First-principles data

* Mg2InSbN4 (space group Pc, monoclinic): r²SCAN crystal density 5.07 g cm⁻³, decomposition energy (negative if stable) 8 meV atom⁻¹, energy of cohesion 3.88 eV per atom
* Cu2HgSnTeS3 (space group Cm): r²SCAN formation energy from the elements -0.31 eV per atom
* Mn3CoSi (space group P213, cubic): r²SCAN incompressibility 131 GPa
* ZnBe2Se3 (space group Cc, monoclinic), (33-1)-oriented surface: r2SCAN+rVV10 γ_surf 0.65 J/m²
* Sm2CdSb4 (space group P-4m2, tetragonal): r²SCAN volume per atom 28.9 Å³/atom
* hexagonal La(OH)3: r²SCAN computed minimum direct band gap 4.28 eV
* alpha-V2O5: HSEsol computed E_gap 3.60 eV [expt.: optical gap 2.2 eV (orthorhombic, single crystal, optical absorption edge)]
* Cu2NiO3 (space group Pmmn, orthorhombic): Boltzmann equation in r2SCAN+U coherence fraction κC/κL at 300 K (r2SCAN+U, BTE) 1.84 %, mean relative phonon linewidth at 300 K (BTE, r2SCAN+U) 1.56 %
* In2SiO5 (space group Pnnm), (101) surface: r²SCAN γ_surf 0.90 J/m²
* Zn2SiS4 (space group I-4, tetragonal): r²SCAN formation energy from the elements -0.86 eV per atom
* AcSb (space group Fm-3m, cubic): r2SCAN+rVV10 crystal density 7.46 g cm⁻³, decomposition energy (negative if stable) -331 meV atom⁻¹, energy of cohesion 4.82 eV per atom, DOS(EF) 0.02 per eV per atom
* GaCrO3 (space group C2/c, monoclinic): r2SCAN+U magnetization M 0.00 μ_B/atom